First-principles data

Ta₂Ga (No. 140), (321)-oriented surface by DFT (r2SCAN) -> surface energy 2.77 J/m2
AgGaSeS (No. 9), (201̄)-oriented surface by DFT (r2SCAN) -> surface energy 0.40 J/m2
Lu₂ZrO₅ (No. 15), (112̄)-oriented surface by DFT (r2SCAN) -> surface energy 1.23 J/m2
FeCo₃Al₂ (No. 164), (112̄0)-oriented surface by r2SCAN+rVV10 -> surface energy 2.72 J/m2
CoGeS (P21/c), (001) surface, no spin by DFT (r2SCAN) -> surface energy 1.07 J/m2
Ti₄InC₂ (No. 63), (130)-oriented surface by DFT (r2SCAN) -> surface energy 1.75 J/m2
Ba₄Ag₃Mn₂O₄S₄ (No. 72), (012)-oriented surface by DFT (r2SCAN) -> surface energy 0.64 J/m2
ScHf3 (P63/mmc), (10-12) surface by DFT (r2SCAN) -> surface energy 1.98 J/m2
Ta2Au (P42/mnm), (001) surface by DFT (r2SCAN) -> surface energy 2.44 J/m2
ThIr₂Si₂ (No. 129), (103)-oriented surface by DFT (r2SCAN) -> surface energy 1.80 J/m2
CaAg₂Te₂ (No. 164), (101̄1)-oriented surface by DFT (r2SCAN) -> surface energy 0.23 J/m2
In2TeS (P3m1), (0001) surface by r2SCAN+rVV10 -> surface energy 0.07 J/m2
Y2InGa2 (P4/mbm), (110) surface by DFT (r2SCAN) -> surface energy 1.24 J/m2
Sr₃Ni₄In₄ (No. 217), (310)-oriented surface, no spin by DFT (r2SCAN) -> surface energy 0.95 J/m2
Ti₃CSe (No. 63), (010)-oriented surface by DFT (r2SCAN) -> surface energy 0.98 J/m2
chromium tantalate (CrTaO₄) (No. 109), (100)-oriented surface by DFT (r2SCAN) -> surface energy 1.15 J/m2
MgCd4Se5 (P3m1), (11-21) surface by DFT (r2SCAN) -> surface energy 0.42 J/m2
ZrTi2Ni (Cmcm), (112) surface, no spin by DFT (r2SCAN) -> surface energy 2.12 J/m2
Zr10In3Sb3 (P-62m), (11-22) surface by DFT (r2SCAN) -> surface energy 1.53 J/m2
La₃ZnSi₃ (No. 63), (011)-oriented surface by DFT (r2SCAN) -> surface energy 0.89 J/m2
RbAlP (No. 194), (0001)-oriented surface by DFT (r2SCAN) -> surface energy 0.17 J/m2
Lu3Al (P63/mmc), (30-31) surface by DFT (r2SCAN) -> surface energy 1.24 J/m2
LaAuCd (No. 189), (202̄1)-oriented surface by DFT (r2SCAN) -> surface energy 0.95 J/m2
CdGaSbTe (No. 29), (010)-oriented surface by r2SCAN+rVV10 -> surface energy 0.34 J/m2
V₅GaC₂ (No. 71), (121)-oriented surface by r2SCAN+rVV10 -> surface energy 2.96 J/m2
keutschite (AgCu₂AsS₄), (001)-oriented surface by DFT (r2SCAN) (remark: may be polar) -> surface energy 0.57 J/m2
HgZn₂Te₃ (No. 9), (221̄)-oriented surface by DFT (r2SCAN) -> surface energy 0.33 J/m2
BiAsO4 (P21/c), (001) surface by DFT (r2SCAN) -> surface energy 0.46 J/m2
CaCu₂O₄ (No. 88), (211)-oriented surface by r2SCAN+U (remark: may be polar) -> surface energy 1.40 J/m2
In₂Te₂S (No. 44), (100)-oriented surface by DFT (r2SCAN) -> surface energy 0.33 J/m2
La₂ReO₅ (No. 87), (121)-oriented surface by DFT (r2SCAN) -> surface energy 1.03 J/m2
Ca6ZrS8 (Fm-3m), (100) surface by DFT (r2SCAN) -> surface energy 0.51 J/m2